DFT results

HSE06 run on gallium arsenide, substitutional vanadium impurity at the Ga site, ground-state configuration in each charge state finished: formation energy relative to the unstrained crystal at -1.5% hydrostatic volume strain, charge -1, Fermi energy at the valence band edge = 32 meV, change in defect formation energy at -2% biaxial strain in the (001) plane, most favorable orientation, charge state -1, Fermi level at the VBM = -71 meV, strain-induced shift in formation energy for the lowest-energy defect orientation, uniaxial stress along [110], -1% strain, q = -1, E_F = E_VBM = -62 meV, strain-induced shift in formation energy for the lowest-energy defect orientation, uniaxial stress along [110], +1% strain, q = -1, E_F = E_VBM = -78 meV
rev-vdW-DF2 run on aminated m-HfO2(001) carrying 3.8 μ2-NH2 and 3.8 μ2-OH per nm², band of the Hf-N stretch of NH2 bonded to two Hf (one mode per cell) at the reacting site after the step N-H* + MoO2Cl2 → N-MoO2Cl* + HCl, 1.1 nm² supercell (remark: such values missed their lab check in r2SCAN+rVV10; the product may have lower forms; less sure, as it couples to atoms that were held) finished: ν̃_harm = 490 cm-1